| formula | symmetry | functional | result |
|---|---|---|---|
| Mg2VN3 | No. 9 | DFT-r2SCAN | density 3.95 g/cm³; energy above competing phases 45 meV/atom; cohesive energy 4.86 eV/atom |
| TiTe5 | No. 63 | DFT (LDA) | density 6.41 g/cm³; energy above competing phases 10 meV/atom; states at Fermi level 0.23 per eV per atom |
| CeYbSe3 | No. 63 | r²SCAN+rVV10 | density 6.99 g/cm³; energy above competing phases 11 meV/atom; cohesive energy 5.02 eV/atom; states at Fermi level 1.57 per eV per atom |
| Ba8Sr8Ca7SnMo8O48 | No. 216 | DFT-r2SCAN | density 5.42 g/cm³; energy above competing phases 44 meV/atom; cohesive energy 5.71 eV/atom; states at Fermi level 0.17 per eV per atom |
| PuMgSb2 | No. 129 | DFT-r2SCAN | density 7.95 g/cm³; energy above competing phases 40 meV/atom; cohesive energy 3.21 eV/atom; states at Fermi level 1.09 per eV per atom |
| UZr2N3 | No. 164 | DFT-r2SCAN | density 9.93 g/cm³; energy above competing phases -1 meV/atom; cohesive energy 7.04 eV/atom; states at Fermi level 0.45 per eV per atom |
| Sr2CuZn2 | C2/m | r²SCAN+rVV10 | density 4.70 g/cm³; energy above competing phases 26 meV/atom; cohesive energy 2.41 eV/atom; states at Fermi level 0.58 per eV per atom |
| Fe4Ni5 | No. 139 | DFT-r2SCAN | density 8.60 g/cm³; energy above competing phases 17 meV/atom; cohesive energy 4.75 eV/atom; states at Fermi level 0.61 per eV per atom |
| NdSc3Hf4O14 | No. 166 | DFT-r2SCAN | density 7.38 g/cm³; energy above competing phases 182 meV/atom |
| NbSiAs | No. 129 | DFT-r2SCAN | density 6.69 g/cm³; energy above competing phases -73 meV/atom; cohesive energy 5.30 eV/atom; states at Fermi level 0.17 per eV per atom |
| PtICl | No. 2 | DFT-r2SCAN | density 6.35 g/cm³; cohesive energy 3.11 eV/atom |
| LiNi2Cu3 | R-3m | r²SCAN+rVV10 | density 8.02 g/cm³; energy above competing phases 30 meV/atom; cohesive energy 3.95 eV/atom; states at Fermi level 0.48 per eV per atom |
| AgIn2SbTe2 | No. 119 | r²SCAN+rVV10 | density 5.84 g/cm³; energy above competing phases 17 meV/atom; cohesive energy 2.99 eV/atom |
| Ca4Zr3V8WO32 | No. 8 | DFT-r2SCAN | density 4.27 g/cm³; energy above competing phases 60 meV/atom; cohesive energy 6.30 eV/atom |
| LaLuTe6 | No. 38 | r²SCAN+rVV10 | density 7.30 g/cm³; energy above competing phases 28 meV/atom; cohesive energy 4.06 eV/atom; states at Fermi level 0.20 per eV per atom |
| W2NiP3 | No. 12 | DFT-r2SCAN | density 10.26 g/cm³; energy above competing phases 45 meV/atom; cohesive energy 5.56 eV/atom; states at Fermi level 0.37 per eV per atom |